Fr2Se2S (space group Cmc21)
functional: DFT-r2SCAN
ρ: 5.175 g/cm3
average nearest-neighbor distance: 2.780 angstrom
a-axis length: 8.028 angstrom
b-axis length: 12.15 angstrom
lattice parameter c: 8.368 angstrom
mean nearest-neighbour (NN) separation for selenium: 2.245 angstrom

sodium ruthenium bromide (Na₂RuBr₆) (space group Fm3̄m, #225)
functional: DFT-r2SCAN
ρ: 3.973 g/cm3
average nearest-neighbor distance: 2.726 angstrom
a-axis length: 10.16 angstrom
mean bond length between the Na site and its 12 nearest neighbours: 3.591 angstrom

Mg2Hg4Se5Te (space group P3m1)
functional: DFT-r2SCAN
ρ: 6.441 g/cm3
average nearest-neighbor distance: 2.653 angstrom
a-axis length: 4.373 angstrom
lattice parameter c: 21.39 angstrom
mean bond length between the Hg site and its 4 nearest neighbours: 2.699 angstrom

chromium gallium niobium oxide (CrGaNb₂O₈) (space group C2/m, #12)
functional: DFT-HSE06
ρ: 4.775 g/cm3
average nearest-neighbor distance: 1.851 angstrom
a-axis length: 8.703 angstrom
b-axis length: 5.717 angstrom
lattice parameter c: 6.088 angstrom
lattice parameter β (conventional cell): 90.31 degrees